DFT results

| formula | case | functional | remark | result |
|---|---|---|---|---|
| polar orthorhombic (Pca21) HfO2 with Al on 6.25% of the cation sites and Mo on 3.12% of the cation sites | stress-free, one quasi-random Hf29Al2MoO64 cell, uniform polarization reversal with oxygen crossing the cation planes, through Pbcm | HSE06 on r2SCAN+rVV10 geometries | not checked against measurements | polarization switching barrier 186.8 meV per formula unit |
| wurtzite Al0.67Sc0.33N with Si on 2.08% of the cation sites and C on 2.08% of the anion sites | stress-free, one quasi-random Al31Sc16SiCN47 cell, uniform polarization reversal through the layered hexagonal structure | DFT-r2SCAN | not checked against measurements | polarization switching barrier 103.5 meV per formula unit; energy difference between the reversed and initial states at fixed dopant positions 1.4 meV per formula unit; half of the polarisation reversal 2P_s along the c-axis 110.5 μC cm⁻² |
| wurtzite AlN with O on 6.25% of the anion sites and compensating vacancies on 2.08% of the cation sites | (0001) film at -3% biaxial strain, Al47N45O3 cell, lowest unconstrained path found for polarization reversal in 48 formula units | DFT-r2SCAN | not checked against measurements | polarization switching barrier 92.9 meV per formula unit |
| wurtzite-type GaN with zinc substituted on 16.7% and titanium on 16.7% of the cation sites | biaxially strained (+2%) (0001) film, single Ga32Zn8Ti8N48 SQS, coherent polarization reversal through the layered hexagonal phase | DFT-PBEsol | not checked against measurements | polarization switching barrier 292.7 meV per formula unit; energy difference between the reversed and initial states at fixed dopant positions -0.8 meV per formula unit; half of the polarisation reversal 2P_s along the c-axis 122.1 μC cm⁻² |
| polar orthorhombic (Pca21) HfO2 with Ca on 6.25% of the cation sites and compensating vacancies on 3.12% of the O sites | (111) film with εxx = εyy = 0% in the film plane, one Hf30Ca2O62 SQS supercell, homogeneous reversal, former spacer layers carrying the polarization afterwards and former polar layers acting as spacers | DFT-r2SCAN | not checked against measurements | polarization switching barrier 67.7 meV per formula unit; energy difference between the reversed and initial states at fixed dopant positions 43.2 meV per formula unit; half of the polarisation reversal 2P_s along the c-axis 45.0 μC cm⁻² |
| polar orthorhombic (Pca21) ZrO2 with Al on 12.5% of the cation sites and compensating vacancies on 3.12% of the O sites | (111) layer, +2% biaxial strain, one quasi-random Zr28Al4O62 structure, lowest polarization-inversion path found with no constraint on the path, 32 formula units | r2SCAN+rVV10 | not checked against measurements; the polar phase is strongly distorted | polarization switching barrier 63.5 meV per formula unit |
| wurtzite-type AlN with strontium substituted on 8.33% and titanium on 8.33% of the cation sites | unstressed, one Al40Sr4Ti4N48 SQS, +P to −P along the lowest unconstrained path located, 48 f.u. switched | DFT (LDA) | not checked against measurements | polarization switching barrier 73.7 meV per formula unit |
| polar orthorhombic (Pca21) HfO2 with Al on 6.25% of the cation sites and Nb on 6.25% of the cation sites | (001) film at -2% biaxial strain, one quasi-random Hf28Al2Nb2O64 cell, uniform polarization reversal with oxygen crossing the cation planes, through Pbcm | DFT-r2SCAN | not checked against measurements | polarization switching barrier 149.6 meV per formula unit; energy difference between the reversed and initial states at fixed dopant positions 1.9 meV per formula unit; half of the polarisation reversal 2P_s along the c-axis 72.1 μC cm⁻² |
| wurtzite-structure BeO with 4.17% of its cation sites occupied by Mg | unstressed, one Be46Mg2O48 SQS, +P to −P along the lowest unconstrained path located, 48 f.u. switched | DFT-PBEsol | not checked against measurements | polarization switching barrier 50.6 meV per formula unit |
| polar orthorhombic (Pca21) HfO2 with Sc on 12.5% of the cation sites and compensating vacancies on 3.12% of the O sites | (111) film, -2% biaxial strain, Hf28Sc4O62 SQS cell, homogeneous polarization switching via Pbcm with O crossing the cation planes | DFT-r2SCAN | not checked against measurements; includes an atom's hop to another site | polarization switching barrier 174.4 meV per formula unit; energy difference between the reversed and initial states at fixed dopant positions 7.4 meV per formula unit; half of the polarisation reversal 2P_s along the c-axis 72.6 μC cm⁻² |
| wurtzite-type AlN with calcium substituted on 8.33% and titanium on 8.33% of the cation sites | (0001) layer, -2% biaxial strain, one quasi-random Al40Ca4Ti4N48 structure, lowest polarization-inversion path found with no constraint on the path, 48 formula units | HSE06 on r2SCAN+rVV10 geometries | not checked against measurements | polarization switching barrier 84.1 meV per formula unit |
| polar Pca2₁ HfO2 with cation-site fractions of 6.25% Mg and 12.5% Nb | unstressed, one Hf26Nb4Mg2O64 SQS, +P to −P along the lowest unconstrained path located, 32 f.u. switched | DFT (LDA) | not checked against measurements | polarization switching barrier 51.4 meV per formula unit |
| polar orthorhombic (Pca21) ZrO2 with La on 12.5% of the cation sites and W on 6.25% of the cation sites | stress-free, one quasi-random Zr26La4W2O64 cell, lowest unconstrained path found for polarization reversal in 32 formula units | r2SCAN+rVV10 | not checked against measurements; the path passes a structure below both polar states; its saddle is one of uniform reversal | polarization switching barrier 4.0 meV per formula unit |
| polar orthorhombic (Pca21) Hf0.5Zr0.5O2 with C on 1.56% of the anion sites and compensating vacancies on 1.56% of the O sites | stress-free, one quasi-random Hf16Zr16CO62 cell, uniform polarization reversal through the tetragonal structure | DFT-r2SCAN | not checked against measurements | polarization switching barrier 34.9 meV per formula unit; energy difference between the reversed and initial states at fixed dopant positions -0.5 meV per formula unit; half of the polarisation reversal 2P_s along the c-axis 45.3 μC cm⁻² |
| polar orthorhombic (Pca21) HfO2 with La on 6.25% of the cation sites and compensating vacancies on 1.56% of the O sites | (001) layer, +1% biaxial strain, one quasi-random Hf30La2O63 structure, lowest polarization-inversion path found with no constraint on the path, 32 formula units | DFT-r2SCAN | not checked against measurements | polarization switching barrier 35.1 meV per formula unit |
| polar orthorhombic (Pca21) ZrO2 with Nd on 6.25% of the cation sites and compensating vacancies on 1.56% of the O sites | (111) film, +2% biaxial strain, Zr30Nd2O63 SQS cell, homogeneous polarization switching via Pbcm with O crossing the cation planes | DFT-r2SCAN | not checked against measurements | polarization switching barrier 149.1 meV per formula unit; energy difference between the reversed and initial states at fixed dopant positions -0.8 meV per formula unit; half of the polarisation reversal 2P_s along the c-axis 72.3 μC cm⁻² |